{"compound": "Au2InNi (1 0 0) surface", "space_group": "I4/mmm, no. 139", "system": "4.0 Å film", "method": "LDA", "WF [eV]": 4.64}
{"compound": "AlGa2P3", "space_group": "F222, no. 22", "method": "SevenNet-0 (machine-learned potential)", "heat of formation [eV atom⁻¹]": -0.01}
{"compound": "Ti5Fe4Rh", "space_group": "P4/mmm", "method": "r²SCAN", "remark": "doubtful", "average volume per atom [Å3/atom]": 13.6}
{"compound": "Ge6SiC", "space_group": "Cm", "system": "(010) surface, 3.8 Å film", "method": "HSE06", "computed lowest direct bandgap [eV]": 1.270}